Calculated properties

According to HISS, the (010) surface of LaYIrGa in Amm2 (10.4 Å film) has a DOS within ~0.2 eV of E_F of 0.594 states/eV per atom.

At the r²SCAN level, the (0001) surface of Ir3Rh3Pt in R-3 (8.8 Å film) shows a DOS within ~0.2 eV of E_F of 1.217 states/eV per atom.

At the r²SCAN level, rubidium in I4/mmm, no. 139 shows a DOS within ~0.2 eV of E_F of 0.827 states/eV per atom and an average Fermi velocity of 8.179 10⁵ m/s.

According to HISS, Fe₇Mn(100) in I4/mmm, no. 139 (9.9 Å film) has a DOS within ~0.2 eV of E_F of 0.208 states/eV per atom, an electron spin polarization in an energy window around E_F of -3.97 % and a maximum atom-resolved spin moment of 4.061 μB.

At the r²SCAN level, Al₂La₃Mg(101̄0) in P3̄m1, no. 164 (9.3 Å film) shows a DOS within ~0.2 eV of E_F of 0.786 states/eV per atom.

At the HSE06 level, Ag₂Mg₄Ca(001) in P4₂/mnm, no. 136 (9.1 Å film) (remark: doubtful) shows a DOS within ~0.2 eV of E_F of 0.230 states/eV per atom.

According to PBEsol, InAu₄Si(100) in P1̄, no. 2 (13.4 Å film) (remark: doubtful: the cells may differ in a second way, such as a distortion that only some of them made, so their differences needn't come from the stated change) has a DOS within ~0.2 eV of E_F of 0.332 states/eV per atom.

At the r2SCAN+rVV10 level, Cu₅Ni(112̄0) in P3̄m1, no. 164 (3.8 Å film) (remark: doubtful) shows a DOS within ~0.2 eV of E_F of 0.463 states/eV per atom.

At the HISS level, a thin film exposing the (010) face of Sn₃Pd₂RhYLa₂ (about 13 Å thick ({10-10} on the underlying hexagonal axes)) shows a DOS within ~0.2 eV of E_F of 0.337 states/eV per atom.

At the r2SCAN+SOC level, InZn₂AgSr(100) in Imm2, no. 44 (8.7 Å film) shows a DOS within ~0.2 eV of E_F of 0.536 states/eV per atom.

According to r2SCAN+D3(BJ)-ATM, RuWGe₂(110) in Fm3̄m, no. 225 (8.6 Å film) has a DOS within ~0.2 eV of E_F of 0.848 states/eV per atom.

According to HSE06, Ga₃Ni₂RhZr₃(101̄0) in P6̄2m, no. 189 (17.9 Å film) has a DOS within ~0.2 eV of E_F of 0.449 states/eV per atom.

At the HISS level, the (001) surface of Cu7GaAl4 in P-1 (6.3 Å film) (remark: doubtful) shows a DOS within ~0.2 eV of E_F of 0.284 states/eV per atom.

At the mBEEF level, GaZn₂CaSi(100) in I4̄m2, no. 119 (6.0 Å film) (remark: doubtful) shows a DOS within ~0.2 eV of E_F of 0.384 states/eV per atom.

According to HISS, the (111) surface of PuRh3 in Pm-3m (9.1 Å film) has a DOS within ~0.2 eV of E_F of 0.992 states/eV per atom.

At the HSE06 level, the (001) surface of Hf4VC5 in I4/mmm (11.2 Å film) shows a DOS within ~0.2 eV of E_F of 0.179 states/eV per atom.